{"compound": "AgAsO2", "space_group": "Pna21", "method": "r²SCAN", "ΔH_f [eV atom⁻¹]": -0.86}
{"compound": "(001) Zn3Ti2O7 surface", "space_group": "Cmc21", "method": "r²SCAN", "remark": "may be polar", "surface energy [J/m²]": 2.32}
{"compound": "SnIrO4", "space_group": "Cmmm", "method": "r²SCAN", "K_0 [GPa]": 237}
{"compound": "Cu2CoTeO6", "space_group": "Ibca", "method": "r2SCAN+U+rVV10", "shear elastic modulus [GPa]": 67, "modulus of elasticity in tension [GPa]": 177}